DFT results

## Cd3SSeTe (P3m1, No. 156), biaxially strained by +3% in the (0001) plane
PBEsol results
remark: without LO-TO splitting
highest zone-center phonon: 261 cm-1